Simulation summary

| compound | case | method | remark | (+1/0) defect level above the top of the valence band [eV] | (+1/0) defect level below the bottom of the conduction band [eV] |
|---|---|---|---|---|---|
| quartz-type germanium oxide | substitutional B on the Ge site | hybrid DFT (HSE06) | the host may rearrange around B_Ge(+1) | 0.43 | 5.04 |